Computed values

| formula | system | theory | remark | r(Mo-H) [Å] | shortest Mo-Cl bond distance [Å] | maximum bond distance r_max(Mo–Cl) [Å] | vertical offset Δz from the highest non-H atom of the pre-adsorption surface [Å] |
|---|---|---|---|---|---|---|---|
| Si(100)-(2×1), with one H on each dimer atom | Mo atom (in Cl4HMo; bonded to H and 4 Cl) of reacted MoOCl4 (split into Cl4Mo (on H) and O (on Si)), coverage 0.85 per nm² | r2SCAN+rVV10 | other products may be lower | 2.01 | 2.24 | 2.26 | 3.1 |